Computed values

With RPBE-D3//r2SCAN+rVV10, we obtain for GeCl4 precursor or reactant on a fluorinated monoclinic HfO2(-111) surface with 18.3 fluorine atoms per nm² (molecularly adsorbed at 0.76 per nm²) (remark: not checked against measurements; the surface is metastable, as it has a lower form) an adsorption energy, negative when adsorption is favourable of -0.38 eV.
Calculations on adsorbed HfBr4 on hydroxylated anatase-TiO2(001), 4.7 terminal OH/nm² (molecularly adsorbed at 0.78 per nm²) with HSE06-D3//r2SCAN+rVV10 (remark: not checked against measurements; distant slab atoms move, so it may depend on the cell's size; the real surface's reconstruction is left out) yield an adsorption energy, negative when adsorption is favourable of -2.05 eV.